## Rb₂TaAgPo₄ in C2
r2SCAN+rVV10 results
energy above competing phases: 10 meV/atom

## Rb₂InCrF₆ in Fm3̄m
r2SCAN+U results
largest atomic moment: 2.43 μB
magnetisation: 0.00 T
lead of parallel spins over the best other order: -2 meV per magnetic atom

## LiTa₂W₂B₅ in P1̄
DFT (PBE) results
calculated band gap: 0.0 eV

## double perovskite Cs₂CuInBr₆
HSEsol results
volume: 30 Å³ per atom